DFT results

orthorhombic ZnGeN2 (Pna21) by r²SCAN+rVV10 => calculated Kane parameter Ep for the transition across the lowest direct bandgap 3.12 eV
rhombohedral Ta2Be2MgN4 (R-3m) by r²SCAN+rVV10 => calculated Kane parameter Ep for the transition across the lowest direct bandgap 0.95 eV